DFT results

| compound | system | functional | remark | result |
|---|---|---|---|---|
| amorphous InGaZnO4 with 6.9 OH per nm² | gain peak (mostly the O-H stretch of weakly hydrogen-bonded OH bonded to two Zn) in the infrared difference spectrum (after less before, reacting groups only, field normal to the surface, 20 cm-1 line width) of the step O-H* + O-MoO2Cl* → (O)2MoO2* + HCl (earlier: MoO2Cl2 binds at O-H and loses Cl as HCl), 1.2 nm² cell | r²SCAN+rVV10 | such values missed their lab check in r2SCAN+rVV10; one small patch, and a learned potential made the glass; the product may have lower forms | vibrational frequency in the harmonic approximation 3777 cm⁻¹ |
| o-Hf0.5Zr0.5O2 (Pca2_1) anion-doped with Se on 1.56% of the anion sublattice | σ = 0, single SQS configuration, Hf16Zr16O63Se | HSE06 hybrid DFT | not checked against measurements | average high-frequency dielectric constant ε∞ 4.67 |
| wurtzite-structure GaN containing 8.33 at.% zinc and 8.33 at.% titanium relative to total cations | (0001) thin film, in-plane biaxial strain 0%, one Ga40Zn4Ti4N48 quasirandom supercell, homogeneous ferroelectric switching along the path through the planar h-BN-like configuration | DFT-LDA | not checked against measurements | polarization reversal barrier 462.3 meV per formula unit; reaction energy of polarization switching, E_final − E_initial, without dopant rearrangement 1.3 meV per formula unit; Psp (half the switching charge along c) 134.3 μC/cm2 |
| N at the coincidence interface of Ir(111) with N-terminated WC-type TaN(0001) | one impurity atom per 1.02 nm², near-coincidence match of 16:13 surface cells, in-plane rotation 13.9°, misfit accommodated by straining TaN 2.7% and 2.7% | r2SCAN meta-GGA | this method missed its lab check; an idealized interface, with no sites tried inside the TaN; the fracture surfaces are metastable | Rice-Wang change in work of separation per solute atom, solute on the TaN fracture surface (negative if embrittling) -0.19 eV |